Calculated properties

[HISS] TiNbC (P3m1), P3m1 order with 50% unlike pairs (remark: doubtful: it includes the strain energy of another functional's geometry): relative energy vs. the P3̄m1 ordering with 12% heteroatomic pairs = 20.35 meV/atom